formula, space group, system, functional, remark, result
hydroxylated m-HfO2(-111) with terminal and bridging OH coverages of 2.3 and 2.3 nm⁻², -, "surface Hf atom (bonded to 7 O, and to F of the adsorbate; 1.9 Å below the adsorbate-free surface's top heavy atom) beside intact adsorbed MoF6, surface coverage 0.76 nm⁻²", r2SCAN on r2SCAN+rVV10 geometries, "partly dissociated, with a bond stretched by over 18%", "Bader charge of Hf (ground state) 2.68 e; Bader charge of Hf (with the core hole, counting its charge) 2.84 e"
F/a-SiO2 at 4.1 F atoms nm⁻², -, "Hf atom (bonded to 4 Cl, and to F of the surface) of intact adsorbed HfCl4, surface coverage 0.69 nm⁻²", r2SCAN on r2SCAN+rVV10 geometries, "one small patch, and a learned potential made the glass; the surface is metastable, as it has a lower form", "Bader charge of Hf (ground state) 2.34 e; Bader charge of Hf (with the core hole, counting its charge) 2.34 e; adsorbate's gain of Bader electrons with the core hole (which overstates the charge transfer) 0.06"
monoclinic HfO4Zr, No. 7, "oxygen divacancy (V_O–V_O), polar orthorhombic phase, Hf and Zr in alternate (001) planes, charge 0, on the O site with 2 Hf at 2.12 to 2.24 Å and 2 Zr at 2.15 to 2.26 Å, atom: Hf with 5 O at 2.07 to 2.18 Å, 2.1 Å from the defect", r²SCAN, the vacancy's electrons may be shared out unevenly, Bader charge of Hf (ground state) 2.14 e; change in the Bader charge of Hf (from the perfect crystal) -0.52 e